We ran r2SCAN+U on a neutral O-site vacancy in Ba₅V₅O₁₄ (space group C2/m) (site 4i at 0.33 0 0.01, O-rich) and found that its change of net moment is 0.0 μB. When Li replacing Zn in BaCaZnP₂ (space group Cmc2₁) is calculated with DD-RSH-CAM, the transition level above valence band (0/-1) is 0.03 eV and the transition level below conduction band (0/-1) is 1.24 eV. We ran r2SCAN with HSE06 band edges on B replacing Si in α-quartz silicon(IV) oxide (space group P3₂21) (in the growth that favours it most) (remark: further charges may be stable) and found that its formation energy with Fermi level at valence band top (charge +2) is 1.90 eV, its formation energy with Fermi level at valence band top (charge 0) is 1.67 eV and its formation energy with Fermi level at valence band top (charge -1) is 4.59 eV. When an O-site vacancy in MgHgO₂ (space group R3̄m) is calculated with r2SCAN with HSE06 band edges (remark: further charges may be stable), the transition level above valence band (+2/+1) is 0.03 eV, the transition level below conduction band (+2/+1) is 3.18 eV, the transition level above valence band (+1/0) is 1.41 eV and the transition level below conduction band (+1/0) is 1.80 eV. We ran HSE06 hybrid DFT on F on S's site in SrSc2S4 (space group Pnma) (site 4c at 0.09 0.25 0.57) and found that its transition level above valence band (+1/0) is 2.30 eV and its transition level below conduction band (+1/0) is 0.03 eV. We ran HSE06 hybrid DFT on a (010)-oriented SrGa₂Si₂O₈ surface (space group P2₁/c) (top layer O (out of 3 O), then GaSiO₂, 2 O (out of 3 O) and O, from the bulk band edges) and found that its ionization energy is 9.1 eV. When a (100)-oriented Sr₂C₃ surface (space group Fdd2) (top layer SrC, then C) is calculated with r2SCAN meta-GGA, the outer atoms move out from slab middle (C) is -0.67 Å and the outer atoms move out from slab middle (Sr) is -0.13 Å. We ran r2SCAN+rVV10 on electron self-trapping in Cu₂MgSnTe₄ (space group I4̄2m) (remark: no self-trapped carrier was found) and found that its trapping energy is 0.00 eV.